HSE06 on r²SCAN geometries gives an In atom (with a share of the trapped electrons; neighbours O at 2.15, 2.31, 2.35 and 2.40 Å; nearest metal Zn at 2.76 Å; 4.5 Å from the defect) at interstitial H (charge -1; as a hydroxyl; nearest metals Zn at 2.4 Å, Zn at 2.6 Å, In at 2.7 Å, In at 2.7 Å and Zn at 2.8 Å) in non-crystalline In–Ga–Zn oxide with [In]:[Ga]:[Zn] = 2:1:3 (remark: such values missed their lab check, which had only other elements; a learned potential made the glass; it may ionize in a larger cell; metals trap two of the electrons, and in HSE06 such forms are almost never as stable as charge +1; includes a lasting rearrangement of the glass) a C_Q(¹¹⁵In) of -364 MHz and an EFG asymmetry parameter η of 0.25. ωB97M-V/C-PCM//B3LYP-D4 predicts that NH2O⁻-mediated Si–N bond breaking in the SiF3-NHSiH3 cluster model of silicon nitride in water (3 additional explicit H₂O, etchant at 1 mol L⁻¹, associative reaction path) (remark: this method missed its lab check) has a ΔG(INT3, adduct) vs. separated reactants at 25 °C of -44.4 kJ/mol, a free energy of the adduct INT4 relative to the isolated reactants at 25 °C of -58.0 kJ/mol, a free energy of intermediate 5 (adduct) at 25 °C with respect to the separated reactants of -84.8 kJ/mol and a ΔG(separated reactants → product complex) at 25 °C of -98.6 kJ/mol. r²SCAN predicts that La_i in amorphous TiN (starting positions at the largest voids, after relaxation, mean over sites) (remark: this method missed its lab check; a learned potential made the glass; single hops understate the barrier to diffusion) has a migration barrier of the lowest-energy single hop, relative to its starting site of 2.20 eV and a saddle-point energy of the lowest-barrier hop relative to bulk La of 2.82 eV. LAK + Boltzmann transport gives 0.5 ML Cu/fcc Cu(100) with random lattice-site occupation (configurational average (2 samples), supercell area A = 102 Å²) (remark: the same calculation in r2SCAN missed its lab check) a drift-momentum loss fraction 1 − p on electron scattering (specular = 0) of 0.514 and an excess resistivity × film thickness per surface, thick-film limit of 5.86 μΩ cm nm. transition-state theory on rev-vdW-DF2//r²SCAN+rVV10 predicts that the reaction O-H* + Ru(EtCp)2 → O-Ru(EtCp)* + EtCpH (Ru(EtCp)2 = bis(ethylcyclopentadienyl)ruthenium) at a full inhibitor layer of butanethiol (bound by BuSH + OH* → C4H9S* + H2O; 3.1 per nm²) on amorphous Ta2O5 film surface with an areal OH density of 4.7/nm² (at a gas pressure of 10 Pa, in a 1.27 nm² simulation cell) (remark: not checked against measurements; from a constrained structure, not a true saddle; one patch of a glass that a learned potential made; the slab has a lower form; with estimated vibrations) has a kB T² d ln k/dT for the reaction from the adsorbed state at 250 °C of 1.39 eV, a decadic logarithm of the rate coefficient in s⁻¹ for reaction out of the adsorbed state at 250 °C of -1.3 and a log10 of the reaction probability per surface collision at 250 °C of -14.4. r²SCAN gives an O atom (bonded to 2 Ga and 2 Zn; 2.54 Å from the defect) at an O vacancy holding one H (charge +1; as H on metal; the missing O was bonded to 2 In, 1 Ga and 1 Zn; nearest metals In at 2.1 Å, Zn at 2.2 Å, Ga at 2.2 Å, In at 2.8 Å and Ga at 3.3 Å) in amorphous InGaZnO4 (cooled at 3 K/ps) (remark: such values missed their lab check; a learned potential made the glass; includes a lasting rearrangement of the glass) a ¹⁷O quadrupolar coupling constant C_Q of 2.73 MHz and an EFG asymmetry parameter η of 0.41. ωB97M-V//ωB97X-D3(BJ) predicts that the gas-phase dissociative ionization e⁻ + MoCp2(NH2) → MoCp(NH2) + Cp⁺ + 2 e⁻ (remark: not checked against measurements) has a 0 K thermochemical threshold energy of 11.83 eV. ωB97M-V//PBE0-D3(BJ) gives the gas-phase reaction Y(OtBu)3 → Y(OH)(OtBu)2 + Me2C=CH2 (remark: not checked against measurements) an enthalpy change of the reaction at 298 K of 65.1 kJ/mol, a Gibbs free energy of reaction at 298 K and 1 bar of 12 kJ/mol, a Gibbs free energy of reaction at 500 K and 1 bar of -28 kJ/mol and a Gibbs free energy of reaction at 700 K and 1 bar of -67 kJ/mol. HSE06 + Boltzmann transport with a constant relaxation time predicts that palladium sulfide (Pd16S7) (I-43m) (after r2SCAN structural relaxation) (remark: the same calculation in r2SCAN missed its lab check on Hall coefficients for a constant mean free path) has an ordinary low-field Hall coefficient RH at 295 K (negative for electrons) of 12.8 ×10⁻¹⁰ m³/C. r²SCAN+rVV10//rev-vdW-DF2 gives the reaction Ni(EtCp)* → Ni(cyclo[C(CHCH3)CHCHCHCH])* + H* on Ni(111) (remark: the same calculation in rev-vdW-DF2 missed its lab check) an Ea from the adsorbed reactant of 0.82 eV. HSE predicts that an adatom of Se on free-standing monolayer WSe2 (2H) under 2% biaxial tension (remark: not checked against measurements) has a neutral defect formation energy relative to bulk Se of 1.40 eV, an energy of formation when neutral, tungsten-rich environment of 2.36 eV and an energy of formation when neutral, selenium-rich environment of 1.40 eV. HSE gives an interstitial tantalum atom in orthorhombic germanium selenide (remark: this charge state isn't settled) a dNN(Ta–Se) at q = +4 of 2.52 angstrom, a dNN(Ta–Se) at q = +3 of 2.37 angstrom, a dNN(Ta–Se) at q = +1 of 2.45 angstrom and a dNN(Ta–Se) at q = -1 of 2.47 angstrom. CCSD(T)//ωB97X-D3(BJ) predicts that the gas-phase dissociation HfHF2 → HfF2 + H (remark: not checked against measurements; the spin-orbit correction may lower a closed shell slightly too much) has a BDE at 0 K of 2.80 eV. LDA predicts that P21/c ZrO2 co-doped with 6.25% Y and 6.25% Ga on the cation sublattice, charge-compensated by vacancies on 3.12% of O sites (fully relaxed, single Zr28Y2Ga2O62 SQS) has a mean static relative permittivity at constant strain of 19.1, a smallest principal value of εr^S (static) of 16.5, an intermediate principal static dielectric constant (strain-clamped) of 19.6 and a maximum principal value of the clamped static dielectric tensor (constant strain) of 21.2. PBE0-D3(BJ) predicts that the gas-phase reaction PtCl2(cod) → PtCl2 + cod (cod: 1,5-cyclooctadiene) (remark: not checked against measurements; spin-orbit coupling is treated only roughly) has a bond dissociation energy at 298 K (as an enthalpy) of 312.7 kJ/mol and an entropy of reaction at 298 K and 1 bar of 193 J/(mol K). r²SCAN+rVV10 predicts that a free-standing (010) slab of monoclinic (P21/c) ZrO2 with 6 cation layers (27 Å² surface cell, 1 O swapped for NH on each of the top and bottom faces) (remark: not checked against measurements) has an avg. M–NH bond length (surface NH, bound to 2 cations) of 2.08 angstrom, an average Bader charge on surface NH groups coordinated to 2 metal atoms of -1.15 e, an average metal–oxygen bond distance for surface O bonded to 2 cations of 1.98 angstrom, a ⟨q_Bader⟩ of surface O_2c of -1.25 e, an average metal–oxygen bond distance for surface O bonded to 4 cations of 2.23 angstrom and a ⟨q_Bader⟩ of surface O_4c of -1.38 e. PBEsol ΔSCF on r²SCAN+rVV10 geometries gives a surface Si atom (bonded to 3 Si, and to Si of the adsorbate; 0.3 Å below the adsorbate-free surface's top heavy atom) beside reacted SiH4 (split into SiH3 (on Si) and H (on Si)) on Si(100)-p(2×2) (clean, buckled dimers) (coverage = 0.85/nm2) (remark: its lab check passed, but had no case like this; other products may be lower) a BE(Si 2p3/2) relative to E_vac of the surface prior to adsorption (single-line experimental calibration) of 104.51 eV and a ΔEB(Si 2p3/2) relative to the substrate line of 0.17 eV. transition-state theory on PBE0-D3(BJ) gives the gas-phase reaction SnMe(NMe2)3 + H2O → Sn(NMe2)3(OH) + CH4 (remark: not checked against measurements; the barrier from the reactants' complex may be much higher) a base-10 logarithm of the per-molecule reaction rate in s⁻¹ at 200 °C and p(co-reactant) = 100 Pa of -11.9, a base-10 logarithm of the per-molecule reaction rate in s⁻¹ at 300 °C and p(co-reactant) = 100 Pa of -9.4 and a base-10 logarithm of the per-molecule reaction rate in s⁻¹ at 400 °C and p(co-reactant) = 100 Pa of -7.7. HSE predicts that interstitial Al in Dy2O3 (Ia-3) (with the pure elements as reservoirs) (remark: a lower state may be missing; the guest's 4f shell is frozen; not checked against measurements) has a ΔEf(q = -1) with the Fermi energy at the VBM of 9.77 eV. r²SCAN on r²SCAN+rVV10 geometries gives a free-standing θ-Al2O3(001) slab (C2/m) with 6 cation layers (indexed with a = 11.8 Å, b = 2.9 Å, c = 5.6 Å, clean slab biaxially strained by -2%) (remark: not checked against measurements) a surface energy per unit area (mean of both faces, relative to the equally strained crystal) of 2.32 J/m2, an energy relative to the bulk α (corundum, R-3c) phase without strain of 479.9 meV per cation, an energy of the equally strained crystal that it was cut from relative to the bulk α (corundum, R-3c) phase without strain of 84.3 meV per cation and an absolute difference in E_vac between the top and bottom surfaces of 0.00 eV. PBE0-D3(BJ)/SMD//B3LYP-D4 predicts that the aqueous cleavage of the Si-N bond of Si(NH2)-NH at a corner of the cage Si4(NH)6, whose other corners bear H (a cluster model of silicon nitride) by acid hydrolysis with H3O⁺ (3 additional explicit H₂O, etchant at 1 mol L⁻¹, associative reaction path) (remark: this method missed its lab check) has a Gibbs free energy of association of the separated reactants into the reactant complex at 25 °C of -28.2 kJ/mol, a ΔG of TS1 for Si-O bond formation at 25 °C with respect to the separate reactants of -4.4 kJ/mol, a G(adduct intermediate) − G(separated reactants) at 25 °C of -18.4 kJ/mol, a ΔG_TS2 relative to the free reactants (Si-N breaking, T = 25 °C) of -14.3 kJ/mol and a ΔG(separated reactants → product complex) at 25 °C of -145.4 kJ/mol. r²SCAN+rVV10//rev-vdW-DF2 predicts that the dissociation of adsorbed OH into adsorbed H and O on Ni/Si-terminated NiSi(111) (remark: not checked against measurements) has a reaction energy with each species adsorbed separately of -0.59 eV. optB88-vdW//rev-vdW-DF2 predicts that a SiF3N(CH3)2 surface species on C54-TiSi2(131) with Si and Ti in the outermost layer (axis lengths a < b < c) (remark: the same calculation in rev-vdW-DF2 missed its lab check) has a binding energy to the surface (negative if bound) of -1.19 eV and a ΔE_form against gas-phase CH4, NH3, SiH4, HF and H2 of -3.98 eV. r²SCAN+rVV10 gives Nb_S in free-standing monolayer 2H-WS2 a stable charge state at midgap Fermi level of 0.00 e.